With B3LYP-D4/C-PCM, we obtain for the transition state in the aqueous oxidation of the Si-B bond of SiH2(OH)-BH3⁻ (a cluster model of boron-doped silicon) by H2O2 with HCl (3 further explicit waters, etchant at 1 mol/L, its parts already together, one-step oxidation; at this point: Si-O forms, B-O forms, Si-B breaks, O-O breaks and H transfer) a Si–B_LG distance (LG: leaving group) of 2.053 Å, an absolute value of the imaginary frequency of 632 cm^-1, an internuclear distance of the nascent Si–O bond of 2.434 Å and an angle θ between the incipient bond and the bond to the leaving group (LG) of 69 deg.
With HSE06 ΔSCF on r²SCAN+rVV10 geometries, we obtain for an O atom (bonded to H and C, and to Ga of the surface; donating an H bond to O) of intact adsorbed hexafluoroacetylacetone (enol) on bare (010)-oriented β-Ga2O3 surface (at a coverage of 0.73/nm²) (remark: not checked against measurements; the surface is metastable, as it has a lower form; at best metastable, as a reacted form is lower; a bond of the surface opens) an O 1s binding energy shift referenced to the O bonded to H and C in gas-phase Hhfac of -0.90 eV.
Calculations on a Ga substitutional in bcc elemental tantalum with GGA-PBEsol (remark: this method missed its lab check) yield an elastic dipole P, with Pij = P δij (positive for expansion of the host) of -3.2 eV.
With rev-vdW-DF2, we obtain for a 2-atom Zn cluster on α-cristobalite SiO2(101) with 2.4 OSiMe3 and 2.4 OH per nm² (lowest form found, unreacted with the surface) (remark: the same calculation in r2SCAN+rVV10 missed its lab check; an atom lies within the surface; may include a change of the surface itself; includes the cost of raising sunken adatoms to the surface; a cluster changed between flat and heaped in this method; the flat form isn't level) an average adatom–adatom binding energy per atom of the cluster, isolated-adatom reference (positive = attractive) of -0.03 eV and an E_detach (one atom to an isolated adatom) of -0.07 eV.
With r2SCAN meta-GGA, we obtain for cleavage through a sheet of Ru on Cu sites in the (111) plane of Cu in Fm-3m (9.04 Ru per nm² or 1 per 2 primitive cells of the plane, neutral cell, cut between atomic planes 2.06 Å apart) a rigid-body separation energy E_sep at a crack opening of 0.25 Å of 0.317 J/m², a rigid-body separation energy E_sep at a crack opening of 0.45 Å of 0.791 J/m², a rigid-body separation energy E_sep at a crack opening of 0.65 Å of 1.287 J/m², a rigid-body separation energy E_sep at a crack opening of 0.9 Å of 1.836 J/m², a rigid-body separation energy E_sep at a crack opening of 1.4 Å of 2.611 J/m² and a rigid-body separation energy E_sep at a crack opening of 2.2 Å of 3.194 J/m².
With G0W0@ωB97X-D3(BJ)//ωB97X-D3(BJ), we obtain for gaseous Mg(OAc) (name: (acetato)magnesium) (remark: not checked against measurements) an electron binding energy of occupied level 7, numbered downward from the highest with degenerate levels taken together of 16.3 eV, an electron binding energy of occupied level 8, numbered downward from the highest with degenerate levels taken together of 18.4 eV, an electron binding energy of occupied level 9, numbered downward from the highest with degenerate levels taken together of 24.3 eV, an electron binding energy of occupied level 10, numbered downward from the highest with degenerate levels taken together of 30.2 eV and an electron binding energy of occupied level 11, numbered downward from the highest with degenerate levels taken together of 33.3 eV.
With RPBE//rev-vdW-DF2, we obtain for the reaction (CH3)2NNH2* → N(CH3)2* + NH2* on Rh(111) precovered with 1.9 (Cp) per nm² (1.57 nm² cell) (remark: any barrier to entering the layer is left out) an apparent activation energy relative to the gas-phase reactant of 0.54 eV.
Calculations on the product complex of the gas-phase ligand exchange Ir(acac)3 + AlH3 → IrH(acac)2 + AlH2(acac) (singlet; acac: acetylacetonate) with PW6B95-D3(BJ)//ωB97X-D3(BJ) (remark: not checked against measurements) yield a relative enthalpy at 298 K (vs. separated reactants) of -285.5 kJ/mol.
With transition-state theory with Eckart tunneling on ωB97M-V//ωB97X-D3(BJ), we obtain for the gas-phase oxidative addition Cu(hfac) + SiH2Cl2 → Cu(SiH2Cl)(hfac)Cl (hfac: hexafluoroacetylacetonate) (remark: this method missed its lab check on rates; needs a change of spin, so may be far slower; may be far slower at low pressure; a path in another spin may be far faster) a log10 of the fraction of collisions that react via the triplet pathway at 100 °C in the high-pressure limit of -32.1, a log10 of the fraction of collisions that react via the triplet pathway at 200 °C in the high-pressure limit of -26.3, a log10 of the fraction of collisions that react via the triplet pathway at 300 °C in the high-pressure limit of -22.6 and a log10 of the fraction of collisions that react via the triplet pathway at 400 °C in the high-pressure limit of -19.9.
Calculations on an O atom (of a hydroxyl; neighbours Ga at 1.87 Å (which has 4 O), Ga at 2.20 Å (5 O), Ga at 2.31 Å (5 O); H at 1.008 Å; 1.01 Å from the defect) at interstitial H (charge +1; as a hydroxyl; nearest metals Ga at 2.2 Å, Ga at 2.4 Å, Ga at 2.7 Å, Ga at 2.7 Å and Ga at 2.8 Å) in amorphous indium-gallium oxide (1:2 In:Ga) with HSE06 on r²SCAN geometries (remark: such values missed their lab check; a learned potential made the glass; includes a lasting rearrangement of the glass; the sign means little, as η is near 1) yield a ¹⁷O QCC (C_Q) of 4.54 MHz and a η (EFG) of 0.78.
With ωB97X-D3(BJ), we obtain for gaseous Ru(PF3)5 (name: pentakis(trifluorophosphine)ruthenium) a net Hirshfeld charge on the Ru atom of -0.09 e, a least positive Hirshfeld charge on one trifluorophosphine ligand of -0.02 e and a most positive Hirshfeld charge on one trifluorophosphine ligand of 0.08 e.
With rev-vdW-DF2, we obtain for SiBrN(CH3)2* → SiN(CH3)2* + Br* on Si-terminated HfSi(210) (b < c < a) (remark: this method missed its lab check) a forward barrier Ea,fwd, referenced to the adsorbed reactant of 0.04 eV.
With r²SCAN on r²SCAN+rVV10 geometries, we obtain for a Ti atom (in Cl3Ti; bonded to 3 Cl, and to 3 O of the surface) of the adsorbed product of the step O-H* + TiCl4 → O-TiCl3* + HCl on La2O3(0001) (hexagonal, hydroxylated, 10.0 OH/nm²) (at a coverage of 0.83/nm²) (remark: one of several forms of this termination; the surface is metastable, as it has a lower form; the product may have lower forms; a little less sure, as it converged slowly) a Ti Bader charge (core-hole state, incl. hole charge) of 1.93 e and a Bader electrons gained by the adsorbate upon core-hole creation (overestimates the charge transfer) of 0.74.
Calculations on interstitial Cr in galena (PbS) in Fm-3m with r²SCAN+rVV10 yield a QTAIM charge of the Cr atom with the defect in the +3 charge state of 1.24 e, a QTAIM charge of the Cr atom with the defect in the +2 charge state of 1.10 e and a QTAIM charge of the Cr atom with the defect in the +1 charge state of 0.94 e.
Calculations on the reactant complex of the gas-phase oxidative addition MoHCp(CO)2 + N2H4 → MoH(NH2)2Cp(CO)2 (singlet) with ωB97X-D3(BJ) yield an internuclear distance R(N-N) of the bond that undergoes scission of 1.43 Å, a Mayer bond index of the scissile N–N bond of 1.07, a Mo–N distance for the shorter bond formed in the reaction of 2.26 Å, a Mayer bond order of the shorter Mo-N bond formed in the reaction of 0.42, an internuclear distance R(Mo–N) for the longer bond formed on going from reactants to products of 3.14 Å and a Mayer BO of the longer Mo-N bond created by the reaction of 0.00.
With harmonic transition-state theory on RPBE//rev-vdW-DF2, we obtain for CH3CH2OH(ads) → CH2CH2OH(ads) + H(ads) on Ru(0001) with 1.3 nm⁻² of preadsorbed 2,3-dimethylbutadiene (1.59 nm² cell, dmbd: 2,3-dimethylbutadiene) (remark: the reactant is unbound in this method, so this means little) a decadic logarithm of the forward rate coefficient in s⁻¹ at 200 °C of 3.3, a decadic logarithm of the forward rate coefficient in s⁻¹ at 300 °C of 4.8 and a decadic logarithm of the forward rate coefficient in s⁻¹ at 400 °C of 5.9.